First-principles data

| Formula | Symmetry | Case | Theory | Remark | Result | measured |
|---|---|---|---|---|---|---|
| SrAg2S2 | I41/amd | neutral Sr vacancy, 30-atom cell | PBEsol+D3 | - | theoretical widest gap in the density of states around E_F 1.984 eV; theoretical energy separation between the highest filled and lowest empty states 0.000 eV | - |
| ordered In0.6Ga0.4P0.8As0.2 | I-4m2, No. 119 | - | LC-ωPBE | - | theoretical widest gap in the density of states around E_F 6.105 eV; theoretical energy separation between the highest filled and lowest empty states 6.105 eV | - |
| Ti3Ba4O10 | Fmm2, No. 42 | - | DFT (r2SCAN) | - | theoretical widest gap in the density of states around E_F 2.732 eV; theoretical energy separation between the highest filled and lowest empty states 2.732 eV | - |
| CdZn4S2Te3 | Cm | - | revPBE0 | - | theoretical widest gap in the density of states around E_F 2.158 eV; theoretical energy separation between the highest filled and lowest empty states 2.158 eV | - |
| CaSeO3 | P21/c | Sb substituting for Se, 1 in 8 | r2SCAN+D4 | - | theoretical widest gap in the density of states around E_F 3.119 eV; theoretical energy separation between the highest filled and lowest empty states 0.954 eV | - |
| Zn2CdMg3O6 | C222, No. 21 | V_Zn[0] center, supercell of 48 atoms | BLYP+D3 | - | theoretical widest gap in the density of states around E_F 1.741 eV; theoretical energy separation between the highest filled and lowest empty states 0.000 eV | - |
| BSF | P21/m, No. 11 | - | r2SCAN+D3(BJ)-ATM | - | theoretical widest gap in the density of states around E_F 3.299 eV; theoretical energy separation between the highest filled and lowest empty states 3.299 eV | - |
| ordered In0.25Ga0.375Al0.375Sb | P1, No. 1 | As_Sb center (site 6 of 8), site fraction 1/16 | r2SCAN0 | - | theoretical widest gap in the density of states around E_F 1.458 eV; theoretical energy separation between the highest filled and lowest empty states 1.458 eV | - |
| Mg2ZnBN3 | P63/mmc | - | HSE12 | - | theoretical widest gap in the density of states around E_F 2.448 eV; theoretical energy separation between the highest filled and lowest empty states 2.448 eV | - |
| sulvanite-type TaCu3Te4 | - | P_Te center, site fraction 1/16 | DFT (r2SCAN) | - | theoretical widest gap in the density of states around E_F 1.196 eV; theoretical energy separation between the highest filled and lowest empty states 0.000 eV | - |
| ordered ReS1.5Te0.5 | P-1, No. 2 | Cl_S center (site 2 of 3), site fraction 1/18 | rVV10 | doubtful | theoretical widest gap in the density of states around E_F 0.477 eV | - |
| AuCrF6 | R-3, No. 148 | - | hybrid DFT (HSE06) | - | theoretical widest gap in the density of states around E_F 3.237 eV; theoretical energy separation between the highest filled and lowest empty states 1.972 eV; largest local spin magnetic moment μ_spin 2.446 μ_B | - |
| cubic ZrBaO3 | Pm-3m, No. 221 | - | r2SCAN+SOC | - | theoretical widest gap in the density of states around E_F 3.701 eV; theoretical energy separation between the highest filled and lowest empty states 3.701 eV | band gap 5.3 eV (cubic perovskite) |
| SnGe4S2Te3 | Cm | neutral Te vacancy (site 3 of 3), 30-atom cell | HSE12 | - | theoretical widest gap in the density of states around E_F 0.668 eV; theoretical energy separation between the highest filled and lowest empty states 0.668 eV | - |
| ordered Cs0.5K0.5CdP | P-3m1, No. 164 | Cs_K[0] center, supercell of 24 atoms | hybrid DFT (HSE06) | - | theoretical widest gap in the density of states around E_F 1.090 eV; theoretical energy separation between the highest filled and lowest empty states 1.090 eV | - |
| BeGaAlSe4 | I-4 | Pb substituting for Al, 1 in 8 | r2SCANh | - | theoretical widest gap in the density of states around E_F 0.956 eV; largest local spin magnetic moment μ_spin 0.121 μ_B | - |